## Ta solute at the CSL-matched Cu(111)‖Ti(0001) interface, substituting on the most open Cu site, one solute atom per 0.66 nm², matched at 4:3 surface cells, rotated by 30°, Ti strained by -0.6% and -0.6%
r2SCAN results
remark: not checked against measurements; an idealized interface, with no sites tried inside the Ti
segregation energy from a substitutional site in bulk Cu (negative if bound): -0.41 eV